DFT results

r2SCAN gives Li3CuF6 (R-3, rhombohedral) a G of 27 GPa and a Young's modulus of 71 GPa.